Simulation summary

Within r²SCAN, an H atom (of a hydroxyl; nearest O at 0.982 and 1.71 Å; its O has Ga at 1.85 Å (which has 4 O), Ga at 1.99 Å (5 O)) at interstitial H (charge +1; as a hydroxyl; nearest metals Ga at 2.3 Å, Zn at 2.5 Å, Zn at 2.6 Å, Ga at 2.6 Å and Zn at 2.8 Å) in amorphous InGaZnO4 generated with a cooling rate of 270 K/ps (remark: such values missed their lab check, which had only other elements; a learned potential made the glass; includes a lasting rearrangement of the glass) is found to have a ²H C_Q of 0.233 MHz and a quadrupolar asymmetry parameter ηQ of 0.12.